Computed values

formula	case	theory	ionization potential [eV]
YI3	hafnium substitutional on yttrium (Hf_Y) in a sheet, 1/8 substitution	DFT-HSE06	4.58